{"formula": "a-InGaZnO (atomic ratio In:Ga:Zn:O = 14.3:14.3:14.3:57.1)", "case": "point defect Re_{In}", "xc": "hybrid DFT (HSE06)", "remark": "this method failed its lab check; a learned potential made the glass; only 3 of 6 sites gave a value", "σ[ε(+1/0)] over sites, level referenced to the VBM [eV]": 0.34, "σ[ε(+2/0)] over sites, level referenced to the VBM [eV]": 0.19}
{"formula": "a-ZrGaWOx (Zr:Ga:W = 51:26:23)", "xc": "DFT (r2SCAN)", "remark": "a learned potential made the glass", "static dielectric constant ε_0": 17.370}
{"formula": "a-HfSiNO (atomic ratio Hf:Si:N:O = 18.2:18.2:18.2:45.5)", "case": "point defect Pt_{Si}, mean over sites", "xc": "hybrid DFT (HSE06)", "remark": "this method missed its lab check in oxides; a learned potential made the glass", "E_vert(+1→0) referenced to the valence band maximum [eV]": 2.88, "vertical transition level (+1 → 0), depth below the conduction band minimum [eV]": 1.54, "E_vert(0→-1) referenced to the valence band maximum [eV]": 2.39, "vertical transition level (0 → -1), depth below the conduction band minimum [eV]": 1.96, "E_vert(-1→0) referenced to the valence band maximum [eV]": 0.43, "vertical transition level (-1 → 0), depth below the conduction band minimum [eV]": 3.98}
{"formula": "amorphous silicon aluminum oxide (Al/(Si+Al) = 0.13)", "xc": "r²SCAN+rVV10", "remark": "a learned potential made the glass; the cells have voids", "constant-volume specific heat (harmonic approximation, 100 K) [J/(g K)]": 0.258, "constant-volume specific heat (harmonic approximation, 150 K) [J/(g K)]": 0.411, "constant-volume specific heat (harmonic approximation, 200 K) [J/(g K)]": 0.540, "constant-volume specific heat (harmonic approximation, 250 K) [J/(g K)]": 0.648, "constant-volume specific heat (harmonic approximation, 300 K) [J/(g K)]": 0.740, "constant-volume specific heat (harmonic approximation, 400 K) [J/(g K)]": 0.879}
{"formula": "a-AlZrHfOx (Al:Zr:Hf = 46:38:16)", "xc": "r²SCAN+rVV10", "remark": "a learned potential made the glass; this method failed its lab check; its conductivities tend to be low", "Allen–Feldman κ at 100 K [W m-1 K-1]": 0.429, "Allen–Feldman κ at 150 K [W m-1 K-1]": 0.643, "Allen–Feldman κ at 200 K [W m-1 K-1]": 0.808, "Allen–Feldman κ at 250 K [W m-1 K-1]": 0.930, "Allen–Feldman κ at 400 K [W m-1 K-1]": 1.13, "Allen–Feldman κ at 500 K [W m-1 K-1]": 1.20}
{"formula": "a-SbSe (atomic ratio Sb:Se = 10:90)", "xc": "r²SCAN+rVV10", "remark": "a learned potential made the glass", "static dielectric constant ε_0": 12.7}
{"formula": "amorphous Ge38In10Se52", "xc": "r²SCAN+rVV10", "remark": "a learned potential made the glass", "ion-clamped dielectric constant": 12.0, "static dielectric constant ε_0": 25.2}
{"formula": "amorphous Ti43Sr23Mg20Hf14 oxide", "xc": "r²SCAN+rVV10", "remark": "a learned potential made the glass", "density [g cm⁻³]": 4.773, "Young modulus [GPa]": 96.554, "average cation coordination number": 5.843, "mean bond length ⟨d⟩ [angstrom]": 2.162, "energy of formation [eV atom⁻¹]": -3.359}
{"formula": "a-SiZrBOx (Si:Zr:B = 56:23:21)", "xc": "r²SCAN+rVV10", "remark": "a learned potential made the glass", "Cahill-Pohl minimum thermal conductivity at 300 K [W m-1 K-1]": 0.93, "Cahill-Pohl lower limit to the thermal conductivity at high T [W m-1 K-1]": 1.0, "compressional wave velocity [km s⁻¹]": 4.97, "shear-wave velocity V_S [km s⁻¹]": 2.94}
{"formula": "amorphous In52Sn36Ge12 oxide", "xc": "r²SCAN+rVV10", "remark": "a learned potential made the glass", "Cahill-Pohl minimum thermal conductivity at 300 K [W m-1 K-1]": 0.92, "Cahill-Pohl lower limit to the thermal conductivity at high T [W m-1 K-1]": 1.0, "compressional wave velocity [km s⁻¹]": 5.07, "shear-wave velocity V_S [km s⁻¹]": 2.54}
{"formula": "amorphous titanium hafnium oxide (Ti0.85Hf0.15O2)", "xc": "r²SCAN+rVV10", "remark": "a learned potential made the glass; this method failed its lab check; its conductivities tend to be low", "thermal conductivity at 300 K from Allen-Feldman theory [W m-1 K-1]": 1.09, "thermal diffusivity at 300 K [mm²/s]": 0.416}
{"formula": "W–Si amorphous alloy (68 at.% W and 32 at.% Si)", "xc": "DFT (r2SCAN)", "remark": "a learned potential made the glass", "density [g cm⁻³]": 14.715, "mean coordination number ⟨r⟩": 12.277, "mean bond length ⟨d⟩ [angstrom]": 2.791, "energy of formation [eV atom⁻¹]": 0.143}
{"formula": "amorphous Si63Ge25Zr12 oxide", "xc": "r²SCAN+rVV10", "remark": "a learned potential made the glass; the cells have voids; this method failed its lab check; its conductivities tend to be low", "Allen–Feldman κ at 100 K [W m-1 K-1]": 0.395, "Allen–Feldman κ at 150 K [W m-1 K-1]": 0.516, "Allen–Feldman κ at 200 K [W m-1 K-1]": 0.595, "Allen–Feldman κ at 250 K [W m-1 K-1]": 0.650, "Allen–Feldman κ at 400 K [W m-1 K-1]": 0.750, "Allen–Feldman κ at 500 K [W m-1 K-1]": 0.787}
{"formula": "a-SiCN (atomic ratio Si:C:N = 43:23:34, 2.397 g/cc)", "xc": "r²SCAN+rVV10", "remark": "a learned potential made the glass", "Young modulus [GPa]": 180.529, "mean bond length ⟨d⟩ [angstrom]": 1.814, "energy of formation [eV atom⁻¹]": -0.342, "hydrostatic pressure [GPa]": -7.669}
{"formula": "ZrCu amorphous alloy (atomic ratio Zr:Cu = 80:20)", "xc": "DFT (r2SCAN)", "remark": "a learned potential made the glass", "constant-volume specific heat (harmonic approximation, 500 K) [J/(g K)]": 0.287, "constant-volume specific heat (harmonic approximation, 600 K) [J/(g K)]": 0.288}
{"formula": "amorphous In64Ga36 oxide", "xc": "r²SCAN+rVV10", "remark": "a learned potential made the glass", "Cahill-Pohl minimum thermal conductivity at 300 K [W m-1 K-1]": 0.95, "Cahill-Pohl lower limit to the thermal conductivity at high T [W m-1 K-1]": 1.1, "compressional wave velocity [km s⁻¹]": 5.16, "shear-wave velocity V_S [km s⁻¹]": 2.64}
{"formula": "a-Ag–Sb–S (21 at.% Ag, 7 at.% Sb and 72 at.% S)", "xc": "r²SCAN+rVV10", "remark": "a learned potential made the glass", "density [g cm⁻³]": 3.936, "Young modulus [GPa]": 24.195, "mean bond length ⟨d⟩ [angstrom]": 2.433, "energy of formation [eV atom⁻¹]": 0.020}
{"formula": "a-GaSnMgOx (Ga:Sn:Mg = 46:39:15)", "xc": "r²SCAN+rVV10", "remark": "a learned potential made the glass", "density [g cm⁻³]": 5.609, "Young modulus [GPa]": 122.952, "average cation coordination number": 5.165, "mean bond length ⟨d⟩ [angstrom]": 1.989, "energy of formation [eV atom⁻¹]": -2.000}
{"formula": "a-Ge–Si–Se (44 at.% Ge, 26 at.% Si and 30 at.% Se)", "xc": "r²SCAN+rVV10", "remark": "a learned potential made the glass; its conductivities tend to be high", "Cahill-Pohl minimum thermal conductivity at 300 K [W m-1 K-1]": 0.56, "Cahill-Pohl lower limit to the thermal conductivity at high T [W m-1 K-1]": 0.59, "compressional wave velocity [km s⁻¹]": 4.09, "shear-wave velocity V_S [km s⁻¹]": 2.38}
{"formula": "a-HfScZrOx (Hf:Sc:Zr = 54:25:21)", "xc": "r²SCAN+rVV10", "remark": "a learned potential made the glass", "average Born effective charge of Hf [e]": 5.01, "average Born effective charge of O [e]": -2.53, "average Born effective charge of Sc [e]": 3.88, "average Born effective charge of Zr [e]": 5.12}
{"formula": "amorphous Co87B13", "xc": "DFT (r2SCAN)", "remark": "a learned potential made the glass", "density [g cm⁻³]": 8.59}
{"formula": "a-SiAlGeZrOx (Si:Al:Ge:Zr = 56:17:16:11)", "xc": "r²SCAN+rVV10", "remark": "a learned potential made the glass", "Cahill-Pohl minimum thermal conductivity at 300 K [W m-1 K-1]": 1.0, "Cahill-Pohl lower limit to the thermal conductivity at high T [W m-1 K-1]": 1.2, "compressional wave velocity [km s⁻¹]": 5.52, "shear-wave velocity V_S [km s⁻¹]": 3.16}
{"formula": "a-SiC (atomic ratio Si:C = 15:85, 2.015 g/cc)", "xc": "r²SCAN+rVV10", "remark": "a learned potential made the glass", "Young modulus [GPa]": 176.993, "mean coordination number ⟨r⟩": 3.148, "mean bond length ⟨d⟩ [angstrom]": 1.607, "energy of formation [eV atom⁻¹]": 0.572, "hydrostatic pressure [GPa]": -4.449}
{"formula": "a-AlSiHfMgOx (Al:Si:Hf:Mg = 33:31:24:12)", "xc": "r²SCAN+rVV10", "remark": "a learned potential made the glass", "constant-volume specific heat (harmonic approximation, 100 K) [J/(g K)]": 0.177, "constant-volume specific heat (harmonic approximation, 150 K) [J/(g K)]": 0.281, "constant-volume specific heat (harmonic approximation, 200 K) [J/(g K)]": 0.368, "constant-volume specific heat (harmonic approximation, 250 K) [J/(g K)]": 0.438, "constant-volume specific heat (harmonic approximation, 300 K) [J/(g K)]": 0.494, "constant-volume specific heat (harmonic approximation, 400 K) [J/(g K)]": 0.572}